Calculated properties

| crystal | symmetry | case | theory | remark | result |
|---|---|---|---|---|---|
| amorphous Al2O3 with 7.2 OH per nm² | - | acetylacetone (enol) adsorbed, 1.11 nm² cell, gas at 10 Pa | transition-state theory on ωB97M-V//r²SCAN+rVV10 | not checked against measurements; one patch of a glass that a learned potential made; the slab has a lower form | log10 of the equilibrium fractional coverage of the molecular (non-dissociated) precursor state at 250 °C, ignoring its reactions -1.2 |
| vacuum-separated Hf0.5Zr0.5O2 (001) slab containing 6 cation planes and constructed from the antipolar orthorhombic structure (space group Pbca) | - | indexed on a 10.0 × 5.2 × 5.1 Å cell, Hf and Zr in alternate planes, at -3% biaxial strain, bare | r²SCAN on r²SCAN+rVV10 geometries | not checked against measurements | surface energy per unit area (mean of both faces, relative to the equally strained crystal) 1.9 J/m²; excess energy over the strain-free bulk monoclinic polymorph (P21/c) 629.0 meV per cation; energy of the equally strained parent crystal relative to the unstrained bulk monoclinic (P21/c) phase 150.9 meV per cation; unsigned vacuum potential jump ΔV_vac between opposite faces 0.00 eV |
| reaction Si(CH3)(OC(CH3)(CHC(CH3)(O)))* → acac* + SiCH3* on Mo(110) | - | acac: acetylacetonate | r²SCAN+rVV10//rev-vdW-DF2 | the same calculation in rev-vdW-DF2 missed its lab check | activation energy from the adsorbed reactant 0.06 eV |
| vacancy on an O site in an Ru(0001)/a-SiO2/Ru(0001) stack enriched by 1.1 O atoms per square nanometre | - | 3.8 Å from the electrode's outer plane at interface 1, in the amorphous SiO2, at a site bonded to 2 Si, 10.5×10¹³ per cm² | DFT (r2SCAN) | one site in one model | number of electrons donated to the metal gate by the defect, Bader partitioning -0.02; nearest Si-Si distance spanning the vacancy 2.49 Å |
| the aqueous cleavage of the Ge-Ge bond of Ge(GeH3)(OH)2-GeH3 (a cluster model of germanium) by water (helped by NH3) | - | 3 further explicit waters, etchant at 1 mol/L, associative path | PBE0-D3(BJ)/SMD//B3LYP-D4 | this method missed its lab check; in ωB97M-V/SMD it lies below a neighboring minimum, so is no barrier from that side | G(TS1) − G(separated reactants) for Ge–O bond formation with H transfer at 25 °C 49.5 kJ mol⁻¹ |
| H interstitial near the m-HfO2(001)/a-SiO2 interface | - | 4.4 Å into the amorphous SiO2 from interface 2, bonded to 1 O at charge +1, bonded to 1 Si at charge -1 | TASK | one site in one model; a metastable level in HSE06; its depth differs with its charge; the same calculation in HSE06 missed its lab check | +1/0 transition energy with respect to the valence-band top of monoclinic HfO2 4.24 eV |
| sulfur–lanthanum neutral-atom pair in isolation | - | lowest electronic state found, relative to the separate atoms | scalar-relativistic Hartree-Fock | not checked against measurements | interaction energy ΔE_int at 0.6 Å 919.2 eV; interaction energy ΔE_int at 0.7 Å 555.5 eV; interaction energy ΔE_int at 0.8 Å 360.4 eV; interaction energy ΔE_int at 0.9 Å 245.9 eV; interaction energy ΔE_int at 1 Å 169.4 eV; interaction energy ΔE_int at 1.1 Å 116.3 eV |
| HBr adsorbed on bare Ir(111) | - | coverage 0.98 per nm², reacted: split into Br (on Ir) and H (on Ir), 1 Br-H bond opened | RPBE | the same calculation in r2SCAN+rVV10 missed its lab check; other products may be lower | reaction energy for chemisorption from the gas, with reaction at the surface (negative = exothermic) -1.13 eV |
| a-InZnO (In:Zn = 1:5) | - | In atom (neighbours O at 2.04, 2.08, 2.12, 2.13 and 2.20 Å; nearest metal Zn at 2.86 Å), defect-free, quenched sample 2 | HSE06 ΔSCF on r²SCAN geometries | not checked against measurements; a learned potential made the glass | XPS chemical shift ΔEb of the In 3d level relative to its mean in the defect-free film -0.58 eV |
| amorphous SiO2 with 4.1 OH per nm² | - | reaction Ru(tmm)(CO)3 → Ru(tmm)(CO)2* + CO (Ru(tmm)(CO)3 = tricarbonyl(trimethylenemethane)ruthenium) at a full inhibitor layer of acetic acid (bound by AcOH + OH* → C2H3O2* + H2O; 3.4 per nm²), less one molecule per cell,, 1.45 nm² cell, gas at 10 Pa | transition-state theory on rev-vdW-DF2//r²SCAN+rVV10 | not checked against measurements; one patch of a glass that a learned potential made; the slab has a lower form; with estimated vibrations | lg(r_net / s⁻¹) per site, competing pathways excluded, T = 150 °C -17.5; lg(r_net / s⁻¹) per site, competing pathways excluded, T = 250 °C -14.5; lg(r_net / s⁻¹) per site, competing pathways excluded, T = 350 °C -12.4 |
| gas-phase reaction Li(allyl) → Li + allyl | - | - | a collision-limit estimate on ωB97M(2)//PBE0-D3(BJ) | not checked against measurements | log10 k∞ (s⁻¹), upper bound, 200 °C -6.8; log10 k∞ (s⁻¹), upper bound, 300 °C -2.8; log10 k∞ (s⁻¹), upper bound, 400 °C 0.1 |
| gaseous MoO2F | - | - | ωB97M-V//PBE0-D3(BJ) | - | ground-state spin multiplicity (2S+1) 2 |
| NH2/NH-terminated amorphous Si3N4 (4.3 NH2/nm², 4.3 NH/nm²) | - | MoO2Cl2 adsorbed on a full inhibitor layer of HCOOH (bound by HCOOH + NH2* → CHO2* + NH3; 4.3 per nm²), 1.16 nm² cell, gas at 10 Pa | transition-state theory on rev-vdW-DF2//r²SCAN+rVV10 | not checked against measurements; one patch of a glass that a learned potential made; the slab has a lower form; with estimated vibrations | log10 of the equilibrium fractional coverage of the molecular (non-dissociated) precursor state at 400 °C, ignoring its reactions -8.6 |
| dissociation of adsorbed SiCl3OH into adsorbed SiCl3 and OH on Si-terminated hexagonal MoSi2(10-11) | - | - | optB88-vdW//rev-vdW-DF2 | not checked against measurements | ΔEr (each adsorbed species calculated separately) -0.37 eV |
| monoclinic (P21/c) ZrO2 with Ge on 6.25% of the cation sites and uncompensated vacancies on 3.12% of the O sites | - | stress-free, one quasi-random Zr30Ge2O62 cell | hybrid DFT (HSE06) | not checked against measurements | direction-averaged clamped-strain static permittivity 19.6; average high-frequency dielectric constant ε∞ 4.59; smallest eigenvalue of the static εr tensor at zero strain change 17.1; intermediate principal static κ at fixed strain 20.1; largest principal low-frequency dielectric constant, clamped (fixed strain) 21.4 |
| a-InZnO (In:Zn = 1:2) | - | In atom (bonded to 6 O; 3.80 Å from the defect) at an O vacancy (charge 0; the missing O was bonded to 4 In; nearest metals In at 1.7 Å, In at 1.8 Å, In at 2.5 Å, Zn at 2.9 Å and In at 2.9 Å) | HSE06 on r²SCAN geometries | such values missed their lab check, which had only other elements; a learned potential made the glass; includes a lasting rearrangement of the glass | ¹¹⁵In NMR quadrupolar coupling parameter C_Q 288 MHz |
| O atom loss from gaseous IrO2Br to form IrOBr | - | - | PBE0-D3(BJ)//ωB97X-D3(BJ) | not checked against measurements | bond cleavage energy at 0 K 4.90 eV |
| an extra Zn atom in amorphous ZrO2 | - | charge +2, mean over cells | DFT (r2SCAN) | a learned potential made the glass | q_Bader(Zn) at the migration saddle 1.26 e; M_tot (migration transition state) 0 μ_B; nearest-neighbor distance of Zn at the transition state of migration 1.81 Å; E_strain of the glass (transition state of migration) 3.61 eV |
| aqueous-phase scission of the Si-O linkage by HF with H3O⁺ in the Si(CH3)2F-OSiH3 cluster representing a low-κ organosilicate dielectric | - | 3 further explicit waters, etchant at 1 mol/L, its parts already together, direct path with no adduct | LC-ωPBE-D3(BJ)/SMD//B3LYP-D4 | this method missed its lab check; the change with temperature is unreliable; a lower path may exist | log10 of the Eyring rate constant per bond (s⁻¹) at 80 °C and 1 M preassociated etchant -2.5 |
| InGaZnO4 with an amorphous structure | - | O atom (neighbours Ga at 1.91 Å (which has 5 O), Zn at 1.99 Å (4 O), In at 2.01 Å (5 O)), defect-free, quenched sample 2, 1 eV broadening, energy scale calibrated to ZnO's measured peak | LAK with a full core hole on r²SCAN geometries | not checked against measurements; a learned potential made the glass | absolute height of the 1st of 4 peaks in the oxygen K-edge absorption spectrum 0.99 Mb; X-ray absorption cross-section σ at the 2nd of 4 O K-edge peaks 1.02 Mb; O K-edge XANES peak cross-section (peak 3 of 4) 0.44 Mb; O K-edge absorption cross section at the 4th of 4 peaks 0.42 Mb |
| gas-phase reaction IrF6 + N2H4 → Ir(NH2NH)F5 + HF | - | - | r²SCAN-D4//ωB97X-D3(BJ) | the same calculation in ωB97M-V missed its lab check on activation energies; spin-contaminated; one step's saddle wasn't found in DFT; strong spin-orbit coupling is left out | transition-state enthalpy at 298 K (relative to the separated reactants, doublet path, step 1 of 2) -72.8 kJ/mol |
| aqueous cleavage of the Si-O bond of SiH-O at a corner of the cage Si4O6, whose other corners bear H (a cluster model of hydrogen silsesquioxane) by HF with H3O⁺ | - | 3 further explicit waters, etchant at 1 mol/L, its parts already together, associative path | r²SCAN-D4/SMD//B3LYP-D4 | this method missed its lab check | ΔG of the reactant complex vs. separated reactants (25 °C) 35.1 kJ mol⁻¹; G(TS1) − G(separated reactants) for Si–F bond formation with H transfer at 25 °C 41.4 kJ mol⁻¹; Gibbs free energy of the intermediate (adduct) relative to the separated reactants at 25 °C 40.4 kJ mol⁻¹; Gibbs free energy change from the separated reactants to the product complex at 25 °C -55.1 kJ mol⁻¹ |
| the gas-phase reaction Sn(hmds)2 → Sn(hmds) + hmds | - | hmds: bis(trimethylsilyl)amido | PBE0-D3(BJ) | - | d(Sn-N) to the leaving ligand in the reactant 2.086 Å; total WMBO to the leaving ligand 0.86; relaxed force constant of the dissociating bond 211 N/m; Bader fragment charge of the leaving ligand before dissociation -0.60 e; vertical bond dissociation energy, electronic energy only 350 kJ mol⁻¹ |
| amorphous In-Ga-Zn-O (In:Ga:Zn = 2:2:1) | - | O atom (bonded to 2 In and 1 Ga at 1.82 to 2.18 Å), defect-free, quenched sample 1 | HSE06 on r²SCAN geometries | such values missed their lab check; a learned potential made the glass | C_Q (e²qQ/h) of ¹⁷O 6.34 MHz |
| an interstitial H2 molecule in amorphous In-Ga-Zn oxide (In:Ga:Zn = 2:1:2) | - | mean over sites beside voids | HSE06 (relaxed in HSE06) | a learned potential made the glass; not checked against measurements | lowest activation energy Ea for single-step conversion of H2 to an M–H/OH pair at net charge 0 0.40 eV; barrier height of the easiest single hop of H2 to a new site, charge state 0 0.73 eV |
| gaseous RhCl3 | - | name: rhodium trichloride | CCSD(T)//ωB97X-D3(BJ) | not checked against measurements; a ground state's spin is unsure; not a one-electron transition, so may not be a spectrum's first strong band | vertical electron detachment energy of the anion 4.74 eV |
| YAG (Y3Al5O12) | Ia-3d | Ti on Y's site, with the pure elements as reservoirs | rev-vdW-DF2 with HSE06 band edges | not checked against measurements | formation energy (EF = Eg/2) 2.74 eV; energetically most favorable charge state, Fermi level halfway between VBM and CBM 1 e |
| MgO | - | Na_Mg-V_Mg associate, in its lowest form at each charge | DFT (r2SCAN) | the supercell may bias an open shell's anisotropy; not checked against measurements | lowest eigenvalue of the elastic dipole tensor in charge state -1, with the Fermi level at the VBM (positive for lattice expansion) 5.6 eV; P2 (principal elastic dipole components ordered P1 ≤ P2 ≤ P3, positive = expansive), q = -1, EF = E_VBM 6.8 eV; highest principal component of the elastic dipole tensor, P_max (charge state -1, Fermi level at the valence band maximum, positive for expansion of the host) 8.2 eV |
| pristine (111) face of Cu2O | - | ordered monolayer of the amine C8H19N (R-NH2 → RNH2*, R = octyl), 3.23 molecules per nm², 1 per cell | BEEF-vdW on rev-vdW-DF2 geometries | this kind of calculation missed its lab check; such changes were mostly too negative; a non-stoichiometric surface may be more stable; includes a rearrangement of the surface | coating-induced vacuum level shift without band bending -2.43 eV |
| amorphous In-Ga-Zn-O (In:Ga:Zn = 1:3:6) | - | O vacancy holding one H (charge 0; as H on metal; the missing O was bonded to 1 Ga and 3 Zn; nearest metals Zn at 1.5 Å, Ga at 2.1 Å, Zn at 2.6 Å, Zn at 3.1 Å and Ga at 3.2 Å) | hybrid DFT (HSE06) | not checked against measurements; a learned potential made the glass | energy of charge state q minus the mean energy of states q−1 and q+1 (q is never stable when positive) 2.14 eV |
| 2H-MoS2 | P6_3/mmc | C_Mo | DD-RSH-CAM | - | minimum C–S interatomic distance in charge state 0 1.83 Å; C displacement from the ideal lattice site, charge state 0 0.87 Å; minimum C–S interatomic distance in charge state -1 1.82 Å; C displacement from the ideal lattice site, charge state -1 0.81 Å; minimum C–S interatomic distance in charge state -2 1.82 Å; C displacement from the ideal lattice site, charge state -2 0.78 Å |
| the gas-phase dissociative electron attachment e⁻ + SiH(NMe2)2 → SiH(NMe2)⁻ + NMe2 | - | - | ωB97M-V//ωB97X-D3(BJ) | not checked against measurements | 0 K thermochemical threshold energy 2.08 eV |